Calculated properties

Task: estimate the HSE12s result for CdZn5S4Te2 (space group P3m1).
Answer: calculated electronic band gap 0.50 eV

Task: estimate the WC result for SrNiCu2 (space group R-3m).
Answer: calculated electronic band gap 0.00 eV

Q: What does HSE06+D3(BJ) give for ScBi2AsSe4Te2 (space group Cm)?
A: The calculated electronic band gap is 0.90 eV.

Q: What does HSE06 give for RbAcTe2 (space group P6_3/mmc) (on the lattice of CsAcTe2)?
A: The calculated electronic band gap is 2.67 eV.

Task: estimate the HSE06 result for ZnSiN2 (space group R3m) (on the lattice of ZnGeN2).
Answer: calculated electronic band gap 1.55 eV

Task: estimate the HSEsol result for Cs2WOCl5 (space group I4mm).
Answer: calculated electronic band gap 0.00 eV

Q: What does HISS give for Ni9CdIn2 (space group P-3m1) (remark: doubtful: the cell isn't fully relaxed)?
A: The calculated electronic band gap is 0.00 eV.

Task: estimate the HSE06 result for AgCuGa2O4 (space group P-6m2) (at 1.5 GPa).
Answer: calculated electronic band gap 1.74 eV